InB$_4$P$_3$Sb$_2$ (R3m, #160) by hybrid DFT (HSE06) (remark: doubtful) -> calculated bandgap 0.41 eV